Compound, Symmetry, Case, Theory, Remark, Result
SrNi4P2, P4_2/mnm, "(001) facet, 5.2 Å thick layer", r2SCAN meta-GGA, doubtful, mean density of states in a window of roughly ±0.2 eV centred on EF 0.705 states/eV per atom
Pd4AuIn, C2/m, "(100) facet, 4.2 Å thick layer", DFT (PBEsol), -, mean density of states in a window of roughly ±0.2 eV centred on EF 0.810 states/eV per atom
SrZn2Al2, I4/mmm, "(100) facet, 6.3 Å thick layer", DFT (PBEsol), doubtful, mean density of states in a window of roughly ±0.2 eV centred on EF 0.644 states/eV per atom
LaY4Ag, P4/mmm, "(101) facet, 10.4 Å thick layer", HSE06 hybrid DFT, -, mean density of states in a window of roughly ±0.2 eV centred on EF 1.079 states/eV per atom
Fe2Ir, C2/m, "(100) facet, 12.5 Å thick layer", HSE06 hybrid DFT, -, mean density of states in a window of roughly ±0.2 eV centred on EF 0.400 states/eV per atom; spin polarization near the Fermi level -30.18 %; maximum site-projected spin moment 3.338 Bohr magnetons
PdCu4Zn5, P4/mmm, "(110) facet, 4.2 Å thick layer", r2SCAN+D3(BJ), doubtful, mean density of states in a window of roughly ±0.2 eV centred on EF 0.369 states/eV per atom
Hf4ZrCo5, P4/mmm, -, r2SCAN meta-GGA, doubtful, mean density of states in a window of roughly ±0.2 eV centred on EF 0.460 states/eV per atom; spin polarization near the Fermi level 68.80 %
Zr2Ge, P4/nmm, -, DFT-LDA, -, mean density of states in a window of roughly ±0.2 eV centred on EF 0.660 states/eV per atom